Compound & System & Functional & Total magnetic moment per cell [μ_B] & Largest local spin magnetic moment μ$_{spin}$ [μ_B] \\
\hline
magnesium monoxide (MgO) & As substitutional on O, 1 in 16 & r2SCAN+D4 & 1 & 0.330 \\